| Formula | Symmetry | Method | Remark | Mixing enthalpy with respect to Pm Sn4AsS2Cl and Pm Ge4AsS2Cl [meV/atom] |
|---|---|---|---|---|
| SnGe3AsS2Cl | #6 | rev-vdW-DF2 | doubtful: the cell and its end members may not have kept one structure | 36.67 |